DFT results

According to HSE06, a substitutional Ni impurity in Si (silicon) (charge -2, spin 1, about C3v symmetry, nucleus: Si with 1 Ni at 2.26 Å and 3 Si at 2.33 to 2.34 Å, 2.26 Å from the atom with the most spin) (remark: rough, as it's sensitive to the k-mesh; the isotropic part lacks core polarization) has a principal ²⁹Si hyperfine value (smallest in size) of 14.9 MHz, a principal ²⁹Si hyperfine value (middle in size) of 16.1 MHz and a principal ²⁹Si hyperfine value (largest in size) of 16.1 MHz.